Simulation summary

Within transition-state theory on optB88-vdW//r2SCAN+rVV10, the reaction Ta(NtBu)(NMe2)3 → Ta(NtBu)(NMe2)2* + NMe2* (Ta(NtBu)(NMe2)3 = (tert-butylimido)tris(dimethylamido)tantalum) at a full inhibitor layer of aniline (bound by aniline → C6H6N* + ½ H2; 1.9 per nm²), less one molecule per cell, on clean (0001) facet of Ru (cell footprint 1.57 nm², gas pressure set to 10 Pa) (remark: not checked against measurements; the product can fall back, so it assumes a further step that takes 1 s; with estimated vibrations) is found to have a base-10 logarithm of the per-site net rate in s⁻¹ at 150 °C, assuming no competing reactions of -7.9, a base-10 logarithm of the per-site net rate in s⁻¹ at 250 °C, assuming no competing reactions of -6.2 and a base-10 logarithm of the per-site net rate in s⁻¹ at 350 °C, assuming no competing reactions of -5.6.
Within r2SCAN, an O atom (bonded to 3 In at 2.05 to 2.19 Å) in In2O3 (amorphous) (defect-free quenched configuration #3) (remark: such values missed their lab check; a learned potential made the glass) is found to have a ¹⁷O quadrupole coupling constant (C_Q) of 4.82 MHz and an asymmetry η_Q of the quadrupole coupling tensor of 0.10.